{"formula": "orthorhombic ZnPr4Si3", "sg": "Pmm2, no. 25", "xc": "r2SCAN", "density [g/cm³]": 5.84, "energy above competing phases [meV/atom]": 13, "states at Fermi level [per eV per atom]": 0.50}
{"formula": "orthorhombic ordered Mg0.5Cd0.5Se", "sg": "Pna21, no. 33", "xc": "r2SCAN+rVV10", "electrons' least distance to the next band, among the states near their edge [eV]": 1.18, "electron mass in the lightest direction [mₑ]": 0.18, "electron mass in the heaviest direction [mₑ]": 0.20, "distance from the electrons' edge to the other spin's [eV]": 0.00, "electrons' distance to the next band at their edge [eV]": 1.28, "holes' least distance to the next band, among the states near their edge [eV]": 0.00}
{"formula": "monoclinic ZnIrZr2", "sg": "P21/m, no. 11", "xc": "r2SCAN", "shear modulus [GPa]": 54, "Young's modulus [GPa]": 143}
{"formula": "tetragonal SiAs4Se8", "sg": "P-4, no. 81", "xc": "r2SCAN+rVV10", "volume [Å³/atom]": 28}
{"formula": "tetragonal CdBeSi2P4", "sg": "I-4, no. 82", "xc": "HSE06", "theoretical least direct gap [eV]": 2.07}
{"formula": "orthorhombic TiTe5", "sg": "Cmcm, no. 63", "xc": "optB86b-vdW", "formation energy [eV/atom]": -0.3}
{"formula": "rhombohedral PdGe64", "sg": "R-3m, no. 166", "case": "(01-12) face", "xc": "r2SCAN", "work function [eV]": 4.7}
{"formula": "Na3InCl6", "sg": "P-31c", "xc": "r2SCAN+rVV10", "theoretical band gap [eV]": 4.5}